Calculated properties

| Compound | Space group | System | lab value | Functional | Remark | Calculated energy band gap [eV] |
|---|---|---|---|---|---|---|
| TiSi3C4 | P3m1 | - | - | PBEsol+DMFT | - | 0.99 |
| monoclinic HfSe2IBr | C2, monoclinic | - | - | HSE06+D3(BJ) | - | 1.93 |
| tetragonal LaAuAlSi2 | I4mm, tetragonal | - | - | HSE06 | - | 0.00 |
| tetragonal TaN | I41md, tetragonal | biaxially strained by +2.4% in the (001) plane, cell otherwise fixed | unstrained TaN (ε, hexagonal B35): band gap = 0 eV (a metal, no gap) | HSE06 | - | 1.08 |
| tetragonal Cu4TiTe4 | I-42m, tetragonal | under uniaxial strain of +1.5% in the [110] direction | - | PBEsol | - | 0.89 |
| NbMo | Cmmm | - | - | AM05 | - | 0.00 |
| trigonal Na2TeI6 | P-31m, trigonal | using the Ag2TeI6 cell parameters | - | LDA (VWN) | - | 1.92 |
| monoclinic Ba2N2F | C2/c, monoclinic | -1% (001) biaxial strain | - | HSE06 | doubtful: a missing or small moment may come from starting with too little spin, or none | 0.00 |